DFT results

r²SCAN on HSE06 geometries gives Ge on Si's site next to a vacancy of N in beta-Si3N4 [P63/m] (charge -2, spin 1/2, on the N site with 3 Si at a mean 1.74 Å, about Cs symmetry, nucleus: Si with 3 N at 1.75 to 1.80 Å and 1 Ge at 2.43 Å, 2.43 Å from the atom with the most spin, mean of 2 alike) (remark: the isotropic part lacks core polarization) an isotropic hyperfine interaction with the ²⁹Si nucleus of -158 MHz and an A_dip(²⁹Si) (A∥ = A_iso + 2A_dip) of -11.0 MHz.